First-principles data

Within DFT-PBEsol, Rb2CdGeO4 in I-4 is found to have an elastic tensor component C33 of 46.08 GPa, an elastic tensor component C44 of 24.02 GPa, a Poisson's ratio (Voigt–Reuss–Hill average) of 0.350, a longitudinal acoustic velocity (polycrystalline average) of 3.895 km s⁻¹, a polycrystalline transverse sound velocity of 1.872 km s⁻¹ and a Θ_D (elastic) of 240.3 K.

Within DFT-HSE06, EuCu2Ga2 in P4/nmm is found to have a density of states within about 0.2 eV of the Fermi energy of 0.440 states/eV per atom, a spin polarization near the Fermi level of -1.05 % and a maximum site-projected spin moment of 6.968 Bohr magnetons.